{"compound": "the Σ33 (225)[1-10] symmetric tilt grain boundary in fcc Rh", "method": "PBEsol + Landauer transport", "remark": "the same calculation in r2SCAN missed its lab check; a lower structure may exist", "specific resistance [fΩ m²]": 0.402, "mean electron reflection probability [%]": 48.4, "Landauer conductance per area [×10¹⁵ S/m²]": 1.203}
{"compound": "β-silicon nitride", "system": "nearest-neighbor Mg_Si–O_N pair, charge -1, on the N site with 3 Si at 1.73 Å, atom: N with 2 Si at 1.65 Å and 1 Mg at 1.93 Å, 1.9 Å from the defect", "method": "PBEsol ΔSCF on r2SCAN geometries", "remark": "such values missed their lab check", "core-level N 1s binding-energy shift (relative to the same site in the perfect crystal) [eV]": -2.05, "core-level N 1s binding-energy shift (relative to the mean over N's sites in the perfect crystal) [eV]": -1.96}
{"compound": "outward diffusion of H at the Al/Ni-terminated NiAl(110) surface", "system": "1.4 H atoms/nm², from its most stable site up to 2.15 Å deep to that on the surface", "method": "BEEF-vdW on rescaled rev-vdW-DF2 geometries", "remark": "not checked against measurements", "overall barrier (without zero-point energy) [eV]": 0.31}
{"compound": "SiH2Cl adsorbed on Si-terminated tetragonal MoSi2(112) precovered with 4.0 N(CH3)2 per nm²", "system": "1.24 nm² cell", "method": "RPBE//rev-vdW-DF2", "remark": "the same calculation in rev-vdW-DF2 missed its lab check on clean surfaces; an adsorbed state may be short-lived", "change in adsorption energy from the clean surface (positive if weaker) [eV]": 1.00}
{"compound": "reactant complex of the gas-phase abstraction Ru(PhEt)(chd) + OH → Ru(cyclo[C(CHCH3)CHCHCHCHCH])(chd) + H2O", "system": "doublet; PhEt: ethylbenzene, chd: 1,3-cyclohexadiene", "method": "r2SCAN-D4//ωB97X-D3(BJ)", "remark": "not checked against measurements", "enthalpy at 298 K relative to the separated reactants [kJ/mol]": -147.0}
{"compound": "SiH3Cl adsorbed on Si0.5Ge0.5(100)-(2×1), with one H on each dimer atom", "system": "coverage 0.82 per nm², intact", "method": "r2SCAN+rVV10", "remark": "one random arrangement of the alloy", "deformation energy of the surface [eV]": 0.00, "deformation energy of the adsorbate [eV]": 0.00, "interaction energy of the deformed adsorbate and surface [eV]": -0.27, "nonlocal dispersion term of the adsorption energy [eV]": -0.18, "zero-point energy change on adsorption [eV]": 0.02, "highest harmonic wavenumber of the adsorbate [cm-1]": 2255}
{"compound": "cubic diamond (carbon)", "system": "F_C center", "method": "r2SCAN with HSE06 band edges", "remark": "such peaks were too low in GaN", "emission peak if radiative (hole capture at charge -1) [eV]": 3.60}
{"compound": "bare Mo(110)", "system": "reaction GaMe3 → GaMe2* + Me* (GaMe3 = trimethylgallium), 1.12 nm² cell, gas at 10 Pa", "method": "transition-state theory on rev-vdW-DF2//r2SCAN+rVV10", "remark": "this method missed its lab check on sticking probabilities; a lower, reacted state exists; an upper limit; no saddle was found", "log10 of the net rate per site in s⁻¹, ignoring competing reactions (150 °C)": 4.4, "log10 of the net rate per site in s⁻¹, ignoring competing reactions (250 °C)": 4.3, "log10 of the net rate per site in s⁻¹, ignoring competing reactions (350 °C)": 4.3, "log10 of the net rate per site in s⁻¹, ignoring competing reactions (450 °C)": 3.7}
{"compound": "InGaZnO₄ quenched into the amorphous state at 3 K ps⁻¹", "system": "Ga atom (bonded to 4 O; 1.91 Å from the defect) at an O vacancy (charge +2; the missing O was bonded to 1 In, 1 Ga and 2 Zn; nearest metals Ga at 1.9 Å, In at 2.1 Å, Zn at 2.5 Å, Zn at 2.5 Å and In at 3.7 Å)", "method": "DFT-r2SCAN", "remark": "not checked against measurements; a learned potential made the glass; without the cell's charged background, about 0.2 eV higher per unit of positive charge; with the core hole its sign may differ", "initial-state Ga 1s binding-energy shift (relative to its element's mean in the defect-free film) [eV]": 0.33, "initial-state Ga 1s binding-energy shift (relative to the same atom without the defect) [eV]": 0.36}
{"compound": "dipolar dissociation (DD) channel e⁻ + AlBr₂ → Br⁻ + [AlBr]⁺ + e⁻ (gas phase)", "method": "r2SCAN-D4//ωB97X-D3(BJ)", "remark": "not checked against measurements", "thermochemical threshold energy at 0 K [eV]": 8.19}
{"compound": "amorphous In-Ga-Zn oxide (In:Ga:Zn = 1:1:2)", "system": "Zn atom (neighbours O at 1.81, 1.89 and 2.21 Å; H at 1.75 Å; nearest metal Ga at 2.73 Å; 1.75 Å from the defect) at an O vacancy holding two H (charge +2; as one H on metal and a hydroxyl; the missing O was bonded to 1 In and 3 Zn; nearest metals Zn at 2.0 Å, Zn at 2.0 Å, In at 2.1 Å, Zn at 2.4 Å and Zn at 3.6 Å)", "method": "HSE06 on r2SCAN geometries", "remark": "such values missed their lab check; a learned potential made the glass", "quadrupole coupling C_Q of ⁶⁷Zn [MHz]": -40.2, "field-gradient asymmetry η": 0.72}
{"compound": "the gas-phase ion-pair formation e⁻ + IrCl2(OH) → IrCl2⁺ + OH⁻ + e⁻", "method": "B2GP-PLYP-D3(BJ)//ωB97X-D3(BJ)", "remark": "not checked against measurements; a ground state's spin is unsure", "thermochemical threshold energy at 0 K [eV]": 10.84}